{"formula": "B1-phase Al₀.₆₇Sc₀.₃₃N with Zn occupying 4.17% and Hf occupying 4.17% of cation sites", "case": "no applied stress, one SQS realization with cell contents Al₂₈Sc₁₆Hf₂Zn₂N₄₈", "xc": "HSE06 on r2SCAN+rVV10 geometries", "remark": "the same calculation in r2SCAN+rVV10 missed its lab check", "energy relative to the wurtzite phase [meV per formula unit]": 102.9}
{"formula": "Ta-terminated (0001) face of θ-TaN", "case": "ordered monolayer of the thiol C4H10S (R-SH → RS* + ½ H2, R = butyl), molecules packed at 5.38 per nm², 2 to a cell", "xc": "rev-vdW-DF2", "remark": "not checked against measurements", "work function of the uncoated surface [eV]": 5.28}
{"formula": "H₂O adsorbed on the Al/Ru-terminated RuAl(110) surface", "xc": "rev-vdW-DF2", "shortest bond from adsorbate O to surface Ru [Å]": 2.34, "O-H bond length within the adsorbate [Å]": 0.97}
{"formula": "a-Ga-Zn-O (cation ratio Ga:Zn = 5:1)", "case": "Ga atom (neighbours O at 1.85, 1.87 and 1.92 Å; H at 1.60 Å; nearest metal Ga at 2.80 Å; 1.6 Å from the defect) at an O vacancy holding one H (charge -1; as H on metal; the missing O was bonded to 3 Ga; nearest metals Ga at 1.5 Å, Ga at 1.5 Å, Ga at 1.8 Å, Ga at 3.3 Å and Ga at 3.5 Å)", "xc": "r2SCAN meta-GGA", "remark": "not checked against measurements; a learned potential made the glass; metals trap two of the electrons; without the cell's charged background, about 0.2 eV higher per unit of positive charge; with the core hole its sign may differ", "initial-state Ga 1s binding-energy shift (relative to its element's mean in the defect-free film) [eV]": 0.05, "initial-state Ga 1s binding-energy shift (relative to the same atom without the defect) [eV]": -0.03}
{"formula": "clean Ge(100)-p(2×2) surface with asymmetric dimers", "case": "Br atom (bonded to Ge of the surface; one of 2 alike) of reacted Br2 (split into 2 × Br (on Ge)), 0.78 nm⁻² coverage", "xc": "r2SCAN+rVV10", "remark": "other products may be lower", "bond length Br-Ge (to the surface) [Å]": 2.34, "height above the adsorbate-free surface's top heavy atom [Å]": 1.7}
{"formula": "W", "sg": "Im-3m, cubic", "case": "randomly placed Ta atoms on W sites, 25.0 defects per 100 lattice sites", "xc": "DFT (PBEsol)", "density of states at the Fermi level [states/(eV atom)]": 0.36}
{"formula": "CH₄* → CH₃* + H* on D0₂₃-ZrAl₃(110), Al-terminated", "xc": "r2SCAN+rVV10//rev-vdW-DF2", "remark": "the same calculation in rev-vdW-DF2 missed its lab check", "activation barrier from the adsorbed reactant [eV]": 1.42, "energy of the transition state relative to the gas-phase reactant [eV]": 1.29}
{"formula": "V_Si near the interface of SiO₂ on the polar faces of 4H-SiC, model 3", "case": "SiO₂ on Si-face 4H-SiC(0001), interface 1, 3.2 Å deep in the 4H-SiC, site with 4 C neighbours", "xc": "HISS", "remark": "one site in one model; shallow levels aren't counted; the defect moves or rebonds away from this site", "stable charge with the Fermi level at the VBM of 4H-SiC [e]": 2, "stable charge with the Fermi level at the CBM of 4H-SiC [e]": -3}